Compound & Symmetry & Case & Functional & Energy barrier for 3D migration [eV] \\
\hline
BaZnO2 & P3121 & Zn migration by the vacancy mechanism, charge: 2, path: the easiest that leads in all three directions & r2SCAN on a learned potential's paths & 2.86 \\
Zn$_{2}$(TeO$_{3}$)Br$_{2}$ & Pccn & Zn diffusing interstitially, ion charge: 2, path: the easiest that leads in all three directions & r2SCAN+rVV10 on a learned potential's paths & 0.83 \\
D022 tantalum trialuminide & I4/mmm & Al vacancy ($\mathrm{V_{Al}}$) diffusion, path: the easiest that leads in all three directions & r2SCAN on a learned potential's paths & 1.39 \\
C49 titanium disilicide & - & Si diffusing interstitially, path: the easiest that leads in all three directions & r2SCAN on a learned potential's paths & 1.82 \\